* ZrNi<sub>3</sub>Si<sub>2</sub> in P6/mmm, hexagonal: RPA@r2SCAN (remark: doubtful: it includes the strain energy of another functional's geometry) energy of formation -0.6 eV/atom
* RbTlS in P3m1, trigonal: r²SCAN energy of formation -0.8 eV/atom
* Zr3GaN in Cmcm: PET-OMat-S (machine-learned potential) energy of formation -1.1 eV/atom
* TiVB<sub>4</sub> in P6/mmm, hexagonal: OFR2 energy of formation -0.9 eV/atom
* AgCl<sub>3</sub> in R-3m, rhombohedral: BEEF-vdW energy of formation -0.3 eV/atom
* Nb<sub>3</sub>CN<sub>2</sub> in P-62m, hexagonal: r2SCAN+D3(BJ)-ATM energy of formation -1.0 eV/atom
* Na<sub>2</sub>LaYSe<sub>4</sub> in P2/m, monoclinic: r2SCAN+D3(BJ) (remark: doubtful: it includes the strain energy of another functional's geometry) energy of formation -2.0 eV/atom
* ordered In<sub>0.6</sub>Ga<sub>0.4</sub>P<sub>0.4</sub>As<sub>0.6</sub> in R3m, rhombohedral: r²SCAN energy of formation -0.4 eV/atom